Computed values

Al₂Mn₂HoC (P4/mmm) | r2SCAN (remark: 4f moments left out) | magnetic moment per atom 0.00 Bohr magnetons per atom
ZrPb₂S₄ (Pbam) | DD-r²SCANH with spin-orbit coupling | theoretical band gap E_g 1.85 eV
VTiO₃ (R3c) | r²SCAN+U | cell volume per atom 10.4 A^3/atom
CdHgPCl (Pna2₁) | HSE06 with spin-orbit coupling | theoretical band gap E_g 2.92 eV
V₂TbK₂RbO₈ (P3̄m1) | r²SCAN+rVV10 (remark: 4f levels left out) | theoretical lowest direct bandgap 3.90 eV
Al₅Lu₃O₁₂ (Ia3̄d) | r2SCAN | formation energy per atom -3.56 eV/atom
In₃Rh₄La₂ (Cmce) | r2SCAN | density 9.25 g/cm^3 | energy above the lowest-energy combination of other phases -21 meV/atom | atomization energy per atom 4.82 eV/atom | density of states at the Fermi level 0.42 per eV per atom
PdCa₃Si₃ (C2/m), (001) surface | r2SCAN | E_surf 0.78 J/m^2
Ca₅B₃O₉F (Cm) | r²SCANh | ε_∞ 2.71 | lowest optical phonon frequency ω_opt(Γ) 37 1/cm | maximum zone-center phonon frequency with LO-TO splitting 1393 1/cm
AlGaSb₂ (R3m) | a calculation of effective masses (r²SCAN on HSE06's structure, without spin-orbit coupling) | splitting between the spin-up and spin-down conduction band minima 0.00 eV | energy of the next band above the CBM at the same k-point, relative to the CBM 1.12 eV | smallest energy separation to the next band among states near the valence band maximum 0.00 eV | hole effective mass in the lightest direction 0.31 mₑ | hole effective mass in the heaviest direction 0.39 mₑ | absolute VBM offset between spin channels 0.00 eV
SnMgLa₂O₆ (P2₁/c) | DD-r²SCANH with spin-orbit coupling | theoretical band gap E_g 6.89 eV
ReAlGe (P4/nmm) | r²SCAN+rVV10 | G 164 GPa | E 391 GPa